Computed values

PBEsol on HSE06 geometries gives Y on Hf's site in HfO2 in Pca21 (charge +1, spin 1, about C1 symmetry, nucleus: O with 3 Hf at 2.07 to 2.18 Å, 6.69 Å from the atom with the most spin) (remark: a lower, rearranged state exists; the defect's images may have set the spin's place; the electron may be partly the host's own) a Fermi contact hyperfine coupling a_iso of ¹⁷O of -2.46 MHz, an A_dip(¹⁷O) (A∥ = A_iso + 2A_dip) of -5.32 MHz, an electric quadrupole interaction constant eQV_zz/h of O-17 of 0.77 MHz and an integrated spin magnetization in the atom's Voronoi volume of 0.068 electrons.